{"compound": "Mg₄PAsI₂", "space_group": "P2/m", "method": "PET-MAD-S 1.6+D3(BJ) (machine-learned potential)", "polycrystalline shear modulus in the Voigt-Reuss-Hill approximation [GPa]": 27.41, "Young's modulus E in the Hill approximation [GPa]": 68.62, "maximum phonon frequency at Γ (simulation cell) [cm^-1]": 325.4, "VRH Poisson's ratio": 0.252, "longitudinal acoustic velocity (polycrystalline average) [km s⁻¹]": 4.545, "vt (polycrystal) [km s⁻¹]": 2.618}
{"compound": "Cs₂SiCl₆", "space_group": "Fm3̄m", "method": "PET-MAD-S 1.6 (machine-learned potential)", "polycrystalline shear modulus in the Voigt-Reuss-Hill approximation [GPa]": 6.90, "Young's modulus E in the Hill approximation [GPa]": 17.30, "C11 [GPa]": 18.27, "C12 [GPa]": 8.40, "C44 [GPa]": 8.64, "VRH Poisson's ratio": 0.253}
{"compound": "cubic Ca₃PCl₃", "method": "r²SCAN", "polycrystalline shear modulus in the Voigt-Reuss-Hill approximation [GPa]": 29.91, "Young's modulus E in the Hill approximation [GPa]": 73.07, "C11 [GPa]": 103.6, "C12 [GPa]": 13.80, "C44 [GPa]": 22.67}
{"compound": "KCdP (potassium cadmium phosphide)", "space_group": "P4/nmm", "method": "PET-OMat-S+D3(BJ) (machine-learned potential)", "polycrystalline shear modulus in the Voigt-Reuss-Hill approximation [GPa]": 18.70, "Young's modulus E in the Hill approximation [GPa]": 47.61, "C11 [GPa]": 73.03, "C12 [GPa]": 16.55, "C13 [GPa]": 20.31, "C33 [GPa]": 55.48}
{"compound": "Zr2CuAl2", "space_group": "P4/mbm", "method": "PET-OMat-S (machine-learned potential)", "remark": "doubtful: the cell is unstable against strain in DFT", "polycrystalline shear modulus in the Voigt-Reuss-Hill approximation [GPa]": 55.17, "Young's modulus E in the Hill approximation [GPa]": 141.4, "C11 [GPa]": 140.6, "C12 [GPa]": 109.0, "C13 [GPa]": 73.73, "C33 [GPa]": 174.8}
{"compound": "intermetallic Ti₂CrMn₂Fe", "space_group": "C2/m", "method": "MACE-MPA-0 (machine-learned potential)", "polycrystalline shear modulus in the Voigt-Reuss-Hill approximation [GPa]": 63.69, "Young's modulus E in the Hill approximation [GPa]": 170.6, "VRH Poisson's ratio": 0.339, "longitudinal acoustic velocity (polycrystalline average) [km s⁻¹]": 6.263, "vt (polycrystal) [km s⁻¹]": 3.092, "elastic Debye temperature θD [K]": 439.3}
{"compound": "Zr₃Ti₂NbN₆ (zirconium titanium niobium nitride)", "space_group": "C2/m", "method": "SevenNet-0 (machine-learned potential)", "polycrystalline shear modulus in the Voigt-Reuss-Hill approximation [GPa]": 101.5, "Young's modulus E in the Hill approximation [GPa]": 271.1, "maximum phonon frequency at Γ (simulation cell) [cm^-1]": 502.8, "energy relative to the composition-weighted average of ZrNbN₂ and ZrTiN₂ in their P4/mmm forms [meV atom⁻¹]": -14.44, "VRH Poisson's ratio": 0.336, "longitudinal acoustic velocity (polycrystalline average) [km s⁻¹]": 7.843}
{"compound": "intermetallic In₂Au₂Ag", "space_group": "P3̄m1", "method": "MACE-MPA-0 (machine-learned potential)", "polycrystalline shear modulus in the Voigt-Reuss-Hill approximation [GPa]": 12.53, "Young's modulus E in the Hill approximation [GPa]": 35.28, "C11 [GPa]": 83.35, "C12 [GPa]": 61.67, "C13 [GPa]": 46.05, "C33 [GPa]": 100.5}
{"compound": "galena (lead sulfide)", "space_group": "Fm3̄m", "experiment": "shear modulus = 31.9 GPa (galena, 298 K, Voigt-Reuss-Hill average), Young's modulus = 83.3 GPa (galena), C11 = 127 GPa (rock salt, 300 K), C12 = 29.8 GPa (300 K), C44 = 24.8 GPa (300 K), Poisson's ratio = 0.27 (polycrystal, PECS sintered)", "method": "r²SCAN", "polycrystalline shear modulus in the Voigt-Reuss-Hill approximation [GPa]": 32.29, "Young's modulus E in the Hill approximation [GPa]": 81.75, "C11 [GPa]": 138.9, "C12 [GPa]": 17.75, "C44 [GPa]": 20.60, "VRH Poisson's ratio": 0.266}
{"compound": "LuRu₂Ga₂B (lutetium ruthenium gallium boride)", "space_group": "P4/mmm", "method": "SevenNet-l3i5 (machine-learned potential)", "polycrystalline shear modulus in the Voigt-Reuss-Hill approximation [GPa]": 46.31, "Young's modulus E in the Hill approximation [GPa]": 125.3, "C11 [GPa]": 284.2, "C12 [GPa]": 95.45, "C13 [GPa]": 78.96, "C33 [GPa]": 217.1}
{"compound": "Sc₃HfNb₂P₆ (scandium hafnium niobium phosphide)", "space_group": "C2/m", "method": "PET-OMAD-S (machine-learned potential)", "polycrystalline shear modulus in the Voigt-Reuss-Hill approximation [GPa]": 67.48, "Young's modulus E in the Hill approximation [GPa]": 172.3, "VRH Poisson's ratio": 0.276, "longitudinal acoustic velocity (polycrystalline average) [km s⁻¹]": 6.264, "vt (polycrystal) [km s⁻¹]": 3.482, "elastic Debye temperature θD [K]": 448.8}
{"compound": "NaAcSeTe", "space_group": "R3m", "method": "GGA-PBEsol", "polycrystalline shear modulus in the Voigt-Reuss-Hill approximation [GPa]": 16.10, "Young's modulus E in the Hill approximation [GPa]": 40.80, "C11 [GPa]": 61.84, "C12 [GPa]": 21.74, "C13 [GPa]": 18.66}
{"compound": "intermetallic SrAuGa₃", "space_group": "I4mm", "method": "SevenNet-l3i5 (machine-learned potential)", "polycrystalline shear modulus in the Voigt-Reuss-Hill approximation [GPa]": 13.57, "Young's modulus E in the Hill approximation [GPa]": 37.72, "C11 [GPa]": 69.41, "C12 [GPa]": 42.71, "C13 [GPa]": 51.73, "C33 [GPa]": 90.13}
{"compound": "Zn₄S₂SeTe", "space_group": "P4̄m2", "method": "Stillinger-Weber (force field)", "polycrystalline shear modulus in the Voigt-Reuss-Hill approximation [GPa]": 35.18, "Young's modulus E in the Hill approximation [GPa]": 93.42, "C11 [GPa]": 153.2, "C12 [GPa]": 59.35, "C13 [GPa]": 70.33, "C33 [GPa]": 112.7}
{"compound": "Mg₄S₂SeTe", "space_group": "P4mm", "method": "PET-MAD-S 1.6 (machine-learned potential)", "polycrystalline shear modulus in the Voigt-Reuss-Hill approximation [GPa]": 35.54, "Young's modulus E in the Hill approximation [GPa]": 87.57, "C11 [GPa]": 121.0, "C12 [GPa]": 27.66, "C13 [GPa]": 35.56, "C33 [GPa]": 66.21}
{"compound": "LuScAl2O6", "space_group": "R3", "method": "MACE-MPA-0 (machine-learned potential)", "polycrystalline shear modulus in the Voigt-Reuss-Hill approximation [GPa]": 94.90, "Young's modulus E in the Hill approximation [GPa]": 237.8, "C11 [GPa]": 354.7, "C12 [GPa]": 159.7, "C13 [GPa]": 80.72, "C33 [GPa]": 191.9}